Formula	Symmetry	Method	Result	experimental value
monoclinic ReOF2	Cc	HSE06	calculated E_g^dir 2.39 eV	-
Ce2UO6	Immm	r2SCAN+U	D_calc 8.34 g/cm³; ΔE vs. competing phases 9 meV/atom; density of states at the Fermi energy 0.56 per eV per atom	-
tetragonal MgNi2H3	I4/mmm	r²SCAN	formation energy per atom -0.19 eV per atom	-
cubic Na2Be2O3	I213	r²SCAN	r2SCAN electronic dielectric constant 2.40	-
monoclinic Ba2PdPt2B2	C2/m	r²SCAN	rigidity modulus 47 GPa; tensile modulus 123 GPa	-
Sr3Tm2O6	R-3c	HSE06	cell volume per atom 15.5 Å3/atom	-
Ca2AuSb	Fm-3m	r²SCAN	calculated E_g^dir 0.52 eV	-
PdBr2	P21/c	r2SCAN+rVV10	D_calc 5.83 g/cm³; ΔE vs. competing phases 10 meV/atom; cohesion energy 2.86 eV per atom	PdBr2 (amorphous): density 5.173 g/cm³ (288 K)